Relaxed structures from a DFT study of interstitial C near the interface of SiO2 on 4H-SiC(1-100)

They can include metastable forms and reference structures, such as a clean host or a free molecule. Learned potentials proposed many of the starting structures, and made any amorphous part.

A periodic cell (C161H8O138Si224, charge -1, net moment 1 μB), relaxed in HSE06:
531
Lattice="12.3112 10.0772 0 -12.3112 10.0772 0 -0.1149 0.7693 25.09" pbc="T T T"
Si -4.682 5.163 0.207
Si 4.528 5.272 0.214
C 7.812 7.015 0.219
C -4.548 7.07 0.237
C -7.686 7.194 0.159
C 4.626 7.178 0.173
H -9.261 10.039 0.203
H 3.058 10.022 0.181
Si 4.53 15.354 0.17
C 1.509 7.178 0.262
Si 1.476 15.399 0.3
Si -1.62 15.476 0.297
C 1.512 17.28 0.276
Si -1.555 5.148 0.367
Si 1.482 5.29 0.354
C -1.565 7.043 0.372
Si -4.636 15.203 0.351
C -1.536 17.242 0.488
Si 6.21 7.747 1.05
C -3.152 4.537 1.139
Si -9.241 7.769 1.148
Si -6.14 7.771 1.079
Si 3.078 7.761 1.144
Si -0.025 12.766 1.128
Si 6.104 12.753 1.138
Si 3.029 12.872 1.123
C 6.076 14.644 1.053
C -6.26 14.654 1.127
C -0.064 14.661 1.066
Si -0.01 2.648 1.185
Si -3.12 2.685 1.238
Si 3.035 2.784 1.159
C -0.011 4.54 1.205
C 3.035 4.676 1.221
Si -3.087 7.758 1.222
Si -0.019 7.761 1.189
Si 9.277 7.762 1.201
C -9.249 9.638 1.225
C -0.061 9.638 1.203
C 3.055 9.631 1.207
C 6.181 9.638 1.179
C -6.128 9.656 1.188
C -3.102 9.652 1.207
C 9.198 9.667 1.232
Si -6.206 12.777 1.174
C -3.084 14.641 1.208
C 3.035 14.763 1.178
Si -0.052 17.862 1.199
C -0.048 19.746 1.245
Si -3.083 12.805 1.262
Si -7.705 10.284 2.046
Si 1.508 10.286 2.041
Si 4.607 10.274 2.028
C -7.75 12.179 2.036
C 1.522 12.187 2.019
C 4.555 12.176 2.002
C -1.563 2.088 2.093
C 1.539 2.097 2.061
Si -10.796 10.28 2.072
Si -4.629 10.278 2.107
Si -1.567 10.272 2.108
Si 7.675 10.265 2.111
Si 10.735 10.267 2.122
C -4.654 12.176 2.081
C -1.538 12.162 2.089
C 7.634 12.165 2.08
Si -6.197 5.214 2.876
Si -3.123 5.21 2.925
Si 6.108 5.225 2.916
C -6.154 7.115 2.87
C 3.066 7.142 2.934
C 6.161 7.12 2.87
Si -0.041 15.315 2.9
Si 3.049 15.336 2.941
C 3.074 17.221 2.935
Si -0.024 5.204 2.969
Si 3.052 5.255 2.976
C -3.093 7.107 2.965
C -0.018 7.105 2.951
Si -3.101 15.32 2.95
C -3.114 17.208 2.994
C 0.015 17.204 2.982
Si -1.563 2.707 3.847
Si 1.521 2.713 3.835
C -4.662 4.596 3.806
C -1.579 4.595 3.832
C 4.585 4.605 3.842
Si -4.638 7.738 3.819
Si -1.552 7.736 3.844
Si 7.672 7.741 3.834
Si -7.696 7.755 3.795
Si 1.523 7.754 3.828
Si 4.619 7.756 3.79
C -10.791 9.643 3.848
C -7.702 9.644 3.824
C 1.509 9.644 3.822
C 4.604 9.645 3.813
Si -7.731 12.793 3.819
Si -4.645 12.797 3.84
Si -1.55 12.798 3.84
Si 1.515 12.797 3.803
Si 4.576 12.789 3.792
Si 7.656 12.785 3.833
C -4.655 14.681 3.824
C -1.558 14.683 3.832
C 1.505 14.684 3.814
C 4.59 14.679 3.802
Si -1.551 17.813 3.84
Si 1.531 17.83 3.845
C 1.515 4.603 3.865
C -4.63 9.628 3.859
C -1.562 9.625 3.862
C 7.671 9.631 3.869
C 10.748 9.63 3.878
Si -0.019 0.188 4.733
C -0.022 2.087 4.724
Si -9.25 10.267 4.714
Si -6.174 10.271 4.716
Si -3.095 10.268 4.736
Si -0.02 10.27 4.722
Si 3.056 10.268 4.696
Si 6.131 10.269 4.715
Si 9.212 10.261 4.742
C -9.257 12.163 4.718
C -6.185 12.163 4.702
C -3.095 12.165 4.721
C -0.016 12.165 4.714
C 3.047 12.164 4.69
C 6.115 12.162 4.693
C 9.204 12.161 4.725
Si -4.646 5.229 5.585
Si -1.57 5.229 5.604
Si 1.51 5.233 5.63
Si 4.592 5.233 5.605
C -7.703 7.126 5.581
C -4.635 7.121 5.594
C -1.556 7.119 5.617
C 1.519 7.127 5.614
C 4.605 7.129 5.585
C 7.668 7.124 5.615
Si -4.645 15.311 5.597
Si -1.557 15.313 5.599
Si 1.507 15.311 5.598
Si 4.594 15.307 5.577
C -1.555 17.201 5.625
C 1.529 17.203 5.628
Si -0.03 2.71 6.49
C -3.103 4.598 6.486
C -0.039 4.6 6.508
C 3.055 4.602 6.513
Si -9.242 7.744 6.489
Si -6.17 7.749 6.473
Si -3.096 7.748 6.489
Si -0.023 7.747 6.504
Si 3.066 7.747 6.486
Si 6.139 7.749 6.486
C -9.253 9.634 6.491
C -6.171 9.636 6.486
C -3.091 9.636 6.503
C -0.024 9.634 6.496
C 3.053 9.636 6.477
C 6.136 9.637 6.487
C 9.22 9.635 6.514
Si -9.262 12.788 6.482
Si -6.178 12.788 6.465
Si -3.093 12.791 6.49
Si -0.026 12.791 6.48
Si 3.047 12.786 6.459
Si 6.129 12.784 6.455
Si 9.213 12.785 6.492
C -6.185 14.674 6.48
C -3.096 14.679 6.486
C -0.031 14.678 6.5
C 3.056 14.676 6.481
C 6.126 14.672 6.461
Si -3.096 17.823 6.496
Si -0.021 17.823 6.507
C -0.02 19.712 6.509
Si 4.596 10.264 7.349
C -7.714 12.16 7.334
C 4.592 12.158 7.319
C -1.557 2.091 7.399
C 1.503 2.083 7.365
Si -10.796 10.265 7.378
Si -7.712 10.265 7.357
Si -4.632 10.269 7.369
Si -1.554 10.272 7.388
Si 1.513 10.265 7.367
Si 7.677 10.266 7.372
Si 10.759 10.268 7.398
C -4.638 12.163 7.356
C -1.553 12.17 7.394
C 1.505 12.159 7.351
C 7.667 12.16 7.352
C -6.16 7.119 8.24
Si -6.183 15.306 8.241
Si 6.129 15.304 8.225
Si -3.098 5.23 8.26
Si -0.047 5.228 8.287
Si 3.057 5.227 8.292
C -3.094 7.123 8.264
C -0.031 7.121 8.289
C 3.067 7.121 8.278
C 6.148 7.12 8.257
Si -3.095 15.31 8.261
Si -0.041 15.307 8.276
Si 3.06 15.302 8.266
C -3.095 17.202 8.277
C -0.03 17.199 8.294
C 3.071 17.196 8.273
Si 1.492 2.699 9.129
C -4.651 4.596 9.093
Si -7.681 7.734 9.135
Si 4.629 7.735 9.148
Si -4.63 7.751 9.14
C -7.706 9.618 9.122
C -4.624 9.637 9.14
C 1.506 9.63 9.146
C 4.605 9.618 9.114
C 7.687 9.636 9.146
Si -7.711 12.786 9.083
Si -4.64 12.79 9.121
Si 1.495 12.776 9.114
Si 4.598 12.784 9.067
Si 7.668 12.786 9.115
C -4.647 14.677 9.101
C 1.5 14.665 9.135
Si -1.555 2.713 9.183
C -1.582 4.606 9.214
C 1.492 4.59 9.157
C 4.614 4.597 9.175
Si 1.517 7.744 9.155
Si 7.681 7.75 9.157
Si -1.576 7.75 9.175
C -10.8 9.631 9.157
C -1.554 9.639 9.164
C 10.765 9.639 9.178
Si -1.553 12.794 9.178
C -1.577 14.685 9.208
C 4.614 14.672 9.154
Si -1.574 17.827 9.185
Si 1.522 17.822 9.151
C -9.251 12.126 9.913
C 3.059 12.125 9.898
C 6.113 12.148 9.948
Si -9.242 10.229 10.004
Si 3.069 10.229 9.987
Si -6.174 10.267 9.988
Si -3.09 10.279 10.036
Si 6.134 10.265 9.986
Si 9.224 10.275 10.042
C -6.194 12.15 9.96
C -3.108 12.162 10.018
C 9.2 12.159 10.016
C -0.01 2.096 10.106
Si -0.023 10.268 10.063
C -0.006 12.171 10.093
Si -0.014 20.346 10.082
Si -4.66 5.235 10.836
Si -4.656 15.313 10.846
Si 1.484 5.234 10.921
C -7.638 7.113 10.916
C -4.626 7.135 10.92
C 1.519 7.124 10.938
C 4.675 7.115 10.938
C 7.687 7.135 10.945
Si 1.495 15.311 10.894
C 1.527 17.202 10.927
Si 4.654 5.222 10.982
Si -1.595 5.256 11.017
C -1.598 7.148 10.979
Si -1.589 15.334 11.01
Si 4.655 15.297 10.961
C -1.595 17.228 10.994
Si -9.269 12.779 11.608
Si 3.043 12.775 11.594
C 3.038 4.59 11.743
Si -6.237 12.754 11.712
Si 6.072 12.755 11.696
C 3.043 14.663 11.722
C -3.192 4.567 11.784
Si 3.115 7.698 11.769
Si -6.131 7.803 11.809
Si -3.132 7.821 11.848
Si -0.036 7.752 11.808
Si 6.186 7.809 11.843
C -9.226 9.569 11.785
C 3.085 9.57 11.76
C -6.166 9.679 11.755
C -3.087 9.698 11.824
C 6.144 9.681 11.755
C 9.229 9.697 11.831
Si -3.096 12.764 11.789
Si 9.213 12.765 11.785
C -3.186 14.644 11.787
C 6.209 14.627 11.843
Si -0.023 17.833 11.805
Si 3.12 17.774 11.76
Si -0.01 2.748 11.916
C -0.046 4.642 11.926
C -0.026 9.62 11.851
Si -0.004 12.824 11.902
C -6.098 14.627 11.855
C -0.028 14.718 11.89
Si -3.13 17.899 11.877
C -0.006 19.699 11.881
C 1.619 2.053 12.647
Si 1.567 10.214 12.626
Si -7.712 10.281 12.643
Si 4.592 10.282 12.631
C 1.622 12.121 12.633
C -7.792 12.172 12.594
C -4.701 12.199 12.639
C 4.52 12.17 12.577
C 7.606 12.202 12.619
C -1.572 2.084 12.706
Si -10.728 10.224 12.681
Si -4.657 10.328 12.666
Si 7.656 10.339 12.656
C -1.565 12.163 12.698
Si -1.545 10.292 12.769
Si 10.772 10.289 12.78
O -3.623 4.934 13.139
O -3.617 15.03 13.138
O 3.285 6.931 13.227
O 3.298 17 13.21
O -0.114 7.077 13.308
O -0.071 17.157 13.299
Si 2.987 5.342 13.443
O -5.923 7.481 13.431
Si 3.003 15.412 13.421
O 6.408 7.53 13.478
O -3.331 7.552 13.473
Si -5.157 14.531 13.517
Si 7.145 14.516 13.509
O -3.325 17.662 13.513
Si 0.071 5.484 13.618
Si 0.106 15.558 13.566
H -1.638 2.473 13.73
H -1.624 12.55 13.723
O 2.119 2.533 13.929
O 2.128 12.574 13.922
O -4.988 12.919 13.874
O 7.309 12.904 13.86
H -7.668 9.826 14.048
H 4.613 9.829 14.037
O 1.693 9.607 14.111
Si -8.554 12.862 14.124
Si 3.764 12.852 14.11
O 1.562 5.263 14.183
O -10.543 9.732 14.215
O -4.696 9.698 14.173
O 7.624 9.755 14.178
O 1.581 15.322 14.161
O 3.991 4.41 14.325
Si -4.649 8.069 14.296
Si 7.683 8.133 14.348
O -1.491 9.826 14.341
O 10.848 9.814 14.347
O 4.001 14.476 14.302
O -0.89 15.047 14.716
O -0.899 5.003 14.822
O -5.704 5.09 14.852
O -5.694 15.205 14.851
O -8.136 12.177 15.499
O 4.197 12.19 15.491
Si 1.743 8.997 15.588
O 2.857 17.83 15.72
Si 1.815 19.08 15.651
O 2.768 7.749 15.772
O -4.651 7.742 15.874
O 0.23 8.534 15.944
Si -1.143 9.397 15.867
O 0.295 18.585 15.928
Si -1.053 19.49 15.865
O 7.712 7.899 15.952
Si -0.989 14.722 16.291
Si -0.954 4.649 16.404
Si 6.116 15.215 16.387
Si -6.236 15.27 16.37
O -7.197 6.409 16.499
O 5.049 6.449 16.466
O 2.281 10.214 16.512
O -1.347 13.154 16.458
O -1.308 3.084 16.607
O -2.357 8.614 16.555
O -2.267 18.779 16.621
O 11.632 10.713 16.72
Si -8.297 7.523 16.843
O -9.986 10.09 16.753
O -0.863 10.675 16.792
Si 3.95 7.546 16.874
Si -8.111 12.915 16.939
Si 4.154 12.939 16.926
O -2.221 15.578 16.851
O -6.838 13.887 16.954
O 5.447 13.875 16.995
O -2.158 5.457 17.091
O -7.654 9.013 17.123
O 2.907 13.95 17.109
O 0.4 14.981 17.117
O 2.955 3.837 17.172
O 0.474 4.917 17.151
O -4.848 5.177 17.227
Si -3.806 8.278 17.18
O 4.535 9.062 17.163
O -4.927 15.42 17.25
Si 8.607 8.368 17.267
Si -0.593 1.977 17.548
Si -0.658 12.09 17.462
Si 3.442 10.205 17.639
Si -8.692 10.136 17.738
O 0.894 12.479 17.671
O 0.927 2.434 17.833
Si 1.475 13.982 17.837
Si 1.532 3.933 17.907
O -4.557 9.559 17.865
O -8.096 11.634 17.937
O 4.085 11.665 17.932
Si -3.474 15.607 17.866
Si -3.495 5.488 17.999
O 7.98 9.648 18.079
O 3.226 17.186 18.201
O -3.659 7.094 18.306
O 3.232 7.102 18.258
O -3.531 17.189 18.304
O -1.296 12.181 18.929
O -3.274 14.332 18.861
O -1.262 1.855 19.006
O 2.724 9.647 18.977
O -3.387 4.338 19.151
O -9.108 9.58 19.204
O 1.773 4.384 19.434
Si -4.353 10.145 19.386
O 1.707 14.349 19.389
Si 3.035 8.14 19.492
O -4.476 11.807 19.517
Si -8.983 7.994 19.558
O -2.795 9.737 19.603
Si 8.009 10.194 19.641
O 7.929 11.865 19.831
Si -3.831 13.278 19.995
O -7.502 7.71 20.121
O 9.419 9.617 20.169
O 1.812 7.609 20.349
O 4.422 8.268 20.255
Si 8.597 13.326 20.343
O -5.364 9.301 20.382
O 6.798 9.436 20.443
O -0.553 18.246 20.363
O -0.807 8.113 20.495
Si -1.156 12.257 20.538
O 2.111 17.66 20.502
Si -1.029 2.034 20.608
O 6.455 6.724 20.582
Si -1.777 9.387 20.798
O -4.858 14.263 20.793
Si 1.153 4.307 20.926
Si 5.855 8.196 20.944
Si 1.135 14.388 20.903
O 0.214 2.99 20.998
Si -6.228 8.057 21.043
O -2.592 12.881 20.977
O -2.366 2.792 21.108
O 0.287 5.677 21.146
Si 0.454 7.295 21.135
O -0.925 10.742 21.079
O 0.055 13.187 21.058
O 0.392 15.816 21.095
Si 0.637 17.417 21.115
Si -1.612 19.289 21.066
O -5.384 6.683 21.253
O 11.471 10.642 21.262
O 7.824 14.28 21.442
Si -4.971 15.757 21.445
O -3.581 16.524 21.747
O 2.384 4.13 21.994
O -2.796 9.053 21.997
O 2.381 14.172 21.955
Si -4.508 5.664 22.177
O -3.086 6.469 22.369
O -2.143 18.564 22.399
O 5.517 8.239 22.526
O -6.85 8.374 22.49
O 0.626 7.859 22.622
O 0.641 17.981 22.619
O -5.703 15.521 22.892
Si -2.998 7.927 23.104
O 2.957 8.933 23.129
O -9.37 8.997 23.149
Si -2.962 17.324 23.054
Si 2.708 4.497 23.54
H -4.049 14.412 23.503
Si 2.737 14.584 23.489
Si -7.83 8.942 23.623
Si 4.506 8.869 23.613
O -4.99 5.478 23.725
Si 1.427 8.772 23.666
O -11.533 10.314 23.73
O 0.776 10.281 23.696
O 5.02 10.429 23.728
O 4.1 15.482 23.748
Si 1.416 18.883 23.695
O 4.036 5.422 23.806
O -7.315 10.496 23.758
C -4.78 15.151 23.813
O -2.08 16.13 23.766
O 8.111 7.966 23.914
O -1.807 10.939 23.916
O 7.674 10.909 23.895
O 10.507 10.919 23.943
O -4.647 11.008 23.902
O 1.484 15.534 23.89
O 1.42 5.399 23.955
H -1.608 5.503 24.046
O -4.364 8.245 23.952
O -1.706 8.139 24.059
Si -0.322 1.031 24.617
O 2.847 3.252 24.607
Si -0.314 11.107 24.576
Si -6.127 11.202 24.591
Si 6.196 11.153 24.572
Si 9.085 11.247 24.65
Si -3.219 11.288 24.641
O 2.852 13.346 24.569
O -0.096 2.659 24.796
O -0.082 12.722 24.763
O -6.365 12.803 24.787
O 5.975 12.764 24.756
O 9.076 12.879 24.833
O -3.171 12.9 24.864
